Computed values

gas-phase reaction Ti(vinyl)(NMe2)3 → TiH(NMe2)3 + C2H2; transition-state theory on ωB97M-V//PBE0-D3(BJ) (remark: not checked against measurements); log10 of the high-pressure rate constant in s⁻¹ (200 °C) -9.8; log10 of the high-pressure rate constant in s⁻¹ (300 °C) -5.8; log10 of the high-pressure rate constant in s⁻¹ (400 °C) -2.9
gaseous CuCp(NMe3), name: (cyclopentadienyl)(trimethylamine)copper; PBE0-D3(BJ)//ωB97X-D3(BJ) (remark: not checked against measurements; the double hybrid and the other functionals disagree); vertical ionization energy 6.59 eV
H + La system (two neutral atoms in free space), pair energy minus the sum of the isolated-atom energies, lowest state found; scalar-relativistic r2SCAN (remark: not checked against measurements; r2SCAN's free La atom has a configuration that isn't the lowest in CCSD(T)); interaction energy (1.6 Å apart) -1.633 eV
free-standing (110) slab of monoclinic (P21/c) HfO₂ with 8 cation layers, 2 × (O → 2 F) per face per cell, cell area 38 Å²; r2SCAN+rVV10 (remark: not checked against measurements); spacing between cation layers 1 and 2 (counted from the surface, mean of both faces) 1.556 Å; spacing between cation layers 2 and 3 (counted from the surface, mean of both faces) 2.059 Å; spacing between cation layers 3 and 4 (counted from the surface, mean of both faces) 1.533 Å; spacing between cation layers 4 and 5 (counted from the surface, mean of both faces) 2.081 Å
Ag cluster with 6 atoms on Ir(111), unreacted with the surface; RPBE (remark: the same calculation in r2SCAN+rVV10 missed its lab check); energy of the heaped or upright form less the flat-lying form 0.35 eV
amorphous InGaZnO₄ with a surface OH concentration of 6.9 per nm², reaction O-H* + O-WF5* → (O)2WF4* + HF (later ligand exchange; following O-H* + WF6 → O-WF5* + HF; the grafted W is bonded to one O and one OH of the surface), in-plane supercell area 1.16 nm²; r2SCAN+rVV10 (remark: one patch of a glass that a learned potential made); zero-point correction to the activation barrier -0.11 eV; zero-point correction to the reaction energy (to the separated products) -0.13 eV
isolated Mo adatom on Co(0001) whose top layer contains Mn at a fraction of 1/4; RPBE (remark: not checked against measurements; the added element's arrangement is assumed); hopping diffusion barrier in the easiest direction 0.546 eV
Zr₂Au (I4/mmm), relaxed using the r2SCAN functional; r2SCAN+SOC (remark: the lattice has imaginary phonons at 295 K in one or more functionals); mean Fermi velocity 5.20 ×10⁵ m/s
α-cristobalite SiO₂(101) surface with a single-silanol density of 4.9 nm⁻², reaction O-Hf(NEtMe)3* + MeNH2 → O-Hf(NHMe)(NEtMe)2* + HNEtMe (co-reactant's ligand exchange; following O-H* + Hf(NEtMe)4 → O-Hf(NEtMe)3* + HNEtMe; the grafted Hf is bonded to one O and one OH of the surface), in-plane supercell area 1.63 nm²; ωB97M-V//r2SCAN+rVV10 (remark: r2SCAN+rVV10 missed its lab check on barriers; a barrierless path may exist; a lower path may exist; other bonds change too); reverse barrier (from the adsorbed products) 1.16 eV
the gas-phase dissociative electron attachment e⁻ + GeF4(thf) → GeF4⁻ + THF, thf: tetrahydrofuran; PBE0-D3(BJ)//ωB97X-D3(BJ) (remark: not checked against measurements); thermochemical threshold energy at 0 K -0.96 eV
Cl replacing W at the (103)[010] STGB in C11b WSi₂, one solute per 1.00 nm² of boundary area; RPBE (remark: not checked against measurements); segregation energy from a substitutional site in bulk WSi2 (negative if bound) (most stable site) -1.24 eV
B on the Si sublattice at the (113) twin in C54 TiSi₂, 2.79 solutes/nm², a < b < c setting; PBEsol + Landauer transport (remark: the same calculation in r2SCAN missed its lab check on pure metals' clean boundaries; may not be converged); specific resistance added to the clean boundary's 0.090 fΩ m²; specific resistance 1.75 fΩ m²; mean electron reflection probability 51.2 %; Landauer conductance per area 0.2930 ×10¹⁵ S/m²
bond-breaking attack of water aided by F⁻ on the Si–Si bond of the Si model cluster SiH₂(SiH₃)-SiH₃ in aqueous solution, reactants plus 3 explicit H2O, etchant conc. 1 M, direct non-adduct route; DLPNO-CCSD(T)/CBS//B3LYP-D4 plus ωB97M-V/SMD solvation (remark: this method missed its lab check; the change with temperature is unreliable; rough, as its top isn't a saddle); log10 of the Eyring rate per bond in s⁻¹ (80 °C, 1 mol/L of etchant) -6.4
c-Si, As interstitial (Asᵢ), lowest-energy structure on the migration pathway; DFT (r2SCAN) (remark: this method missed its lab check); relaxation volume (charge -1, Fermi level at the valence band top) 18.3 Å³; relaxation volume (charge -1, Fermi level at the conduction band bottom) 21.1 Å³
Ge (Fd-3m), tensile axis ∥ [211], all other σ_ij = 0; RPBE (remark: not checked against measurements); engineering tensile strain at the peak stress 20 %
amorphous In-Ga-Zn oxide (In:Ga:Zn = 2:1:1), Zn atom (bonded to 4 O; 2.77 Å from the defect) at interstitial H (charge +1; as a hydroxyl; nearest metals Ga at 2.3 Å, Zn at 2.5 Å, In at 2.7 Å, Ga at 2.7 Å and Zn at 2.8 Å); DFT (r2SCAN) (remark: not checked against measurements; a learned potential made the glass; without the cell's charged background, about 0.2 eV higher per unit of positive charge; with the core hole its sign may differ); initial-state Zn 1s binding-energy shift (relative to its element's mean in the defect-free film) 0.23 eV; initial-state Zn 1s binding-energy shift (relative to the same atom without the defect) 0.10 eV